Calculated properties

Q: What does DFT (PBE) give for rhombohedral SnHf₅N₈ in R3̄m (-2% (0001) biaxial strain)?
A: The m_h* (harmonic average over directions) is 0.631 m₀, the energy difference ΔE with respect to the unstrained lattice is 13.63 meV/atom and the mean biaxial stress (tension positive) is -8.190 GPa.